Cl12CrCu5 (C2/m, monoclinic); r²SCAN+U+rVV10; volume: 20.8 Å³ per atom
Sr3SbI3 (Pm-3m); r²SCAN+rVV10; volume: 41.8 Å³ per atom
terbium dialuminide (TbAl2) (Fd-3m, cubic); r2SCAN; volume: 20.2 Å³ per atom
VAlB4 (Immm); r2SCAN; volume: 8.1 Å³ per atom